Computed values

α-cristobalite SiO2(101) with 4.9 single silanols per nm², band of the Si-O stretch of OH bonded to Si (mixed with the bend of OH bonded to Si; motion of the slab's own bonds; the lower in wavenumber of 2 such; 2 modes per cell) at the reacting site after the step O-Hf(C5H5)(OH)2* + H2O → O-Hf(OH)3* + CpH (earlier: HfCp(NMe2)3 binds at O-H and loses NMe2 as HNMe2, then H2O replaces the grafted group's NMe2 with OH, releasing HNMe2 (twice)), 1.6 nm² cell
functional: rev-vdW-DF2
remark: the product may have lower forms
mean length of the stretching bonds: 1.641 Å

surface-hydroxylated α-Al$_{2}$O$_{3}$(0001) with bridge-bonded OH at an areal density of 15.3 nm⁻², band of the O-H stretch of hydrogen-bonded OH bonded to two Al (one mode per cell) at the reacting site after the step O-H* + Ru(EtCp)2 → O-Ru(EtCp)* + EtCpH, 1.4 nm² cell
functional: r2SCAN+rVV10
remark: the product may have lower forms
mean length of the stretching bonds: 0.962 Å
Cartesian force constant between the bond's two atoms (along the bond): 47.5 eV/Å²
hydrogen-bond length from H to O: 1.96 Å